Simulation summary

rev-vdW-DF2 run on Al(Me-amd)Cl adsorbed on Al-terminated RuAl(100), Me-amd: N,N'-dimethylacetamidinate finished: C-C bond length within the adsorbate = 1.52 Å, Al-Cl bond length within the adsorbate = 2.16 Å
rev-vdW-DF2 run on BHN(C(CH₃)(NCH₃))(CH₃) adsorbate on the Ni(111) slab finished: C-C bond length within the adsorbate = 1.51 Å